Computed values

diamond (carbon), W on a lattice site, charge -1, spin 1/2, about D2d symmetry, nucleus: W with 12 C at 1.86 to 2.60 Å, part of the defect and with the most spin by HSE06 (remark: transition-metal guests' couplings missed their lab check; much of the isotropic part may be the PAW potential's error; the PAW potential made test molecules' isotropic parts too large; the orbital term is left out, and may be large; the isotropic part lacks core polarization; in a test radical the isotropic part was over 25% off the all-electron value) → principal ¹⁸³W hyperfine coupling constant (smallest in magnitude) -36.2 MHz, ¹⁸³W A-tensor principal component with the second-largest absolute value -103 MHz, ¹⁸³W principal hyperfine coupling constant of largest magnitude -103 MHz
monoclinic ZrO2 (space group P21/c), W on Zr's site, charge -1, spin 3/2, about C1 symmetry, nucleus: W with 6 O at 2.03 to 2.23 Å, part of the defect and with the most spin by HSE06 (remark: transition-metal guests' couplings missed their lab check; much of the isotropic part may be the PAW potential's error; the PAW potential made test molecules' isotropic parts too large; the orbital term is left out, and may be large; the isotropic part lacks core polarization; in a test radical the isotropic part was over 25% off the all-electron value) → principal ¹⁸³W hyperfine coupling constant (smallest in magnitude) -162 MHz, ¹⁸³W A-tensor principal component with the second-largest absolute value -166 MHz, ¹⁸³W principal hyperfine coupling constant of largest magnitude -169 MHz
HfO2 (space group Pca21), W on Hf's site, charge 0, spin 1, about C1 symmetry, nucleus: W with 7 O at 2.04 to 2.25 Å, part of the defect and with the most spin by HSE06 (remark: transition-metal guests' couplings missed their lab check; much of the isotropic part may be the PAW potential's error; the PAW potential made test molecules' isotropic parts too large; the electron may be partly the host's own; the orbital term is left out, and may be large; the isotropic part lacks core polarization; in a test radical the isotropic part was over 25% off the all-electron value) → principal ¹⁸³W hyperfine coupling constant (smallest in magnitude) -166 MHz, ¹⁸³W A-tensor principal component with the second-largest absolute value -191 MHz, ¹⁸³W principal hyperfine coupling constant of largest magnitude -195 MHz